According to r2SCAN+rVV10, Nb₅Cr (Cmmm) has a ΔHf of 0.10 eV per atom.
According to r2SCAN, MgCd₃Se₃Te (P3m1) has a ΔHf of -0.86 eV per atom.
At the PET-OMat-S (machine-learned potential) level, Pd6Ag2B (Fm-3m) shows a ΔHf of -0.20 eV per atom.
According to LDA, ZrPt₂S₂Se₄ (Cm) (remark: doubtful: it includes the strain energy of another functional's geometry) has a ΔHf of -0.75 eV per atom.
According to HSE06+D3(BJ), YSc₂H₃I₆ (Cm) has a ΔHf of -1.51 eV per atom.
At the rev-vdW-DF2 level, La₂STe₂ (Cmc2₁) (remark: doubtful: it includes the strain energy of another functional's geometry) shows a ΔHf of -1.84 eV per atom.
According to MACE-MPA-0 (machine-learned potential), HfGeO₄ (P4/nbm) has a ΔHf of -2.73 eV per atom.
According to WC, Cd₄Zn₄S₃Se₅ (P3m1) (remark: doubtful: it includes the strain energy of another functional's geometry) has a ΔHf of -0.61 eV per atom.
According to PET-MAD-S 1.6 (machine-learned potential), Rh3Cu3S8 (R-3m) has a ΔHf of -0.49 eV per atom.
According to LDA, Sc2Pt10SbAs (I4/mmm) (remark: doubtful: it includes the strain energy of another functional's geometry) has a ΔHf of -0.73 eV per atom.
At the rev-vdW-DF2 level, Ga3Al2N3As2 (R3m) (remark: doubtful: it includes the strain energy of another functional's geometry) shows a ΔHf of -0.38 eV per atom.
At the r2SCAN level, LiSrHTa₂O₇ (Ama2) shows a ΔHf of -2.87 eV per atom.
According to PBEsol+D3, ordered GaTe₀.₅Se₀.₅ (Pnma) has a ΔHf of -0.42 eV per atom.
According to PET-OMat-S (machine-learned potential), Ta₈NiPt₃ (P422) has a ΔHf of -0.38 eV per atom.
According to LDA, Bi5SbS4Te5 (Cm) (remark: doubtful: it includes the strain energy of another functional's geometry) has a ΔHf of -0.21 eV per atom.
At the vdW-DF2 level, CoAuAgSn₂ (P3m1) (remark: doubtful: it includes the strain energy of another functional's geometry) shows a ΔHf of 0.28 eV per atom.
At the PBEsol level, Ca₄GeTe₂S₃ (C2) shows a ΔHf of -1.55 eV per atom.
According to r2SCAN, Y₄Se₃STe₂ (C2) has a ΔHf of -2.08 eV per atom.
At the r2SCAN+SOC level, Ba6IrPt (R-3) (remark: doubtful: it includes the strain energy of another functional's geometry) shows a ΔHf of -0.34 eV per atom.
At the HSE06 level, La2Pt4Al3Sn (P-4m2) shows a ΔHf of -1.21 eV per atom.
At the MS-PBEl level, HfZr₅Au₂N₂ (I4/mmm) shows a ΔHf of -1.02 eV per atom.
At the LDA level, HfZrSe₄I₄ (P1) (remark: doubtful: it includes the strain energy of another functional's geometry) shows a ΔHf of -1.09 eV per atom.
According to PET-OMat-S (machine-learned potential), CoPtNi₃Cu₂Al₇ (Amm2) has a ΔHf of -0.56 eV per atom.
According to HSE06, Sr₂CaSe₃ (Cmcm) has a ΔHf of -2.11 eV per atom.
At the r2SCAN+rVV10 level, Ni₃Sn₂ (R-3m) (remark: doubtful: it includes the strain energy of another functional's geometry) shows a ΔHf of -0.21 eV per atom. Measurements on Ni3Sn2 (γ) find a formation enthalpy of -192.3 kJ/mol.
At the HSE06 level, Ba₂MgGa₇ (P-4m2) shows a ΔHf of -0.46 eV per atom.
According to r2SCAN+SOC, Zr₂Hf₄SeS (Amm2) has a ΔHf of -0.77 eV per atom.
According to PET-OMAD-S (machine-learned potential), Sc₈RuCu₂ (C2/m) has a ΔHf of -0.25 eV per atom.
According to vdW-DF3-opt2, RuCu₈Al₃ (P3m1) (remark: doubtful: it includes the strain energy of another functional's geometry) has a ΔHf of -0.15 eV per atom.
At the r2SCAN+rVV10 level, Li₃BrI₂ (Imm2) shows a ΔHf of -1.67 eV per atom.
At the HSE06 level, CeRuAsO (P4/nmm) (remark: doubtful: it includes the strain energy of another functional's geometry) shows a ΔHf of -2.18 eV per atom.
According to MACE-MPA-0 (machine-learned potential), VMoSi (P-62m) has a ΔHf of -0.40 eV per atom.